{"formula": "α-cristobalite SiO2(101) with 4.9 single silanols per nm²", "case": "band of the O-H stretch of OH bonded to Hf (the lower in wavenumber of 2 such; one mode per cell) at the reacting site after the step Hf-O-H* + Ti(OMe)4 → Hf-O-Ti(OMe)3* + MeOH (earlier: HfCl4 binds at O-H and loses Cl as HCl, then H2O replaces the grafted group's Cl with OH, releasing HCl (three times)), 1.6 nm² cell", "xc": "r2SCAN+rVV10", "remark": "not checked against measurements; the product may have lower forms", "IR intensity per cell with the field normal to the surface [km/mol]": 3.6}
{"formula": "gas-phase silylation reaction Pt(CH3)2(cod) + SiH2Cl2 ⟶ Pt(SiHCl2)(CH3)(cod) + CH4", "case": "cod: 1,5-cyclooctadiene", "xc": "transition-state theory with Eckart tunneling on ωB97M-V//ωB97X-D3(BJ)", "remark": "not checked against measurements", "log10 per-collision reaction probability (HPL, 100 °C)": -13.1, "log10 per-collision reaction probability (HPL, 200 °C)": -11.7, "log10 per-collision reaction probability (HPL, 300 °C)": -10.8, "log10 per-collision reaction probability (HPL, 400 °C)": -10.2}
{"formula": "an adlayer of NH2 on Ir(100)", "case": "1.19 nm² cell", "xc": "optB88-vdW//rev-vdW-DF2", "mean formation energy per adsorbate at 0.8 per nm², against NH3(g) and H2(g) [eV]": -1.08, "mean formation energy per adsorbate at 3.4 per nm², against NH3(g) and H2(g) [eV]": -1.03, "mean formation energy per adsorbate at 5.0 per nm², against NH3(g) and H2(g) [eV]": -0.94, "mean formation energy per adsorbate at 6.7 per nm², against NH3(g) and H2(g) [eV]": -0.88, "mean formation energy per adsorbate at 7.6 per nm², against NH3(g) and H2(g) [eV]": -0.74, "mean formation energy per adsorbate at 8.4 per nm², against NH3(g) and H2(g) [eV]": -0.63}
{"formula": "rutile TiO2 supercell of 12 formula units containing 1 titanium vacancy and 4 V substituting for Ti", "case": "stress-free P1 phase, most stable arrangement tested, ideal rutile frame with a ≤ b, single-domain state at fixed strain and 0 K", "xc": "r2SCAN+rVV10 with PBEsol's Born charges and ε∞", "remark": "this method missed its lab check; another form of the cell is lower in this method; the cell is polar, so this may be a frozen ferroelectric's response; undoped rutile TiO2 comes out much too soft", "lowest principal static k-value": 92.5, "intermediate principal component of the diagonalized static dielectric tensor": 106, "static relative permittivity εr (maximum principal value)": 206}